r2SCAN gives Cd2Hf7O16 (R-3) a formation enthalpy of -3.46 eV/atom. PET-OMat-S (machine-learned potential) gives Mo4V5CrCo2 (C2/m) a formation enthalpy of 0.00 eV/atom. r2SCAN gives Al5C3N (P63mc) a formation enthalpy of -0.54 eV/atom. rMS-RPBEl predicts that Sc2Pd3Ag (P4mm) has a formation enthalpy of -0.70 eV/atom.